Simulation summary

Formula & Space group & Method & Result \\
\hline
SrMg$_4$Pd & Pmma, no. 51 & r2SCAN & bulk elastic modulus 38 GPa \\
Li$_2$IrAl (1 1 0) & F-43m, no. 216 & r2SCAN & surface energy σ 1.3 J m⁻² \\
Cd$_2$Mn$_3$O$_8$ & C2/m, no. 12 & r²SCAN+U & crystal density 5.86 g/cm³; energy relative to competing phases -42 meV atom⁻¹ \\
Li$_4$Mn$_3$Ti$_2$O$_{10}$ & P-1, no. 2 & r²SCAN+U & crystal density 3.90 g/cm³; energy relative to competing phases 49 meV atom⁻¹ \\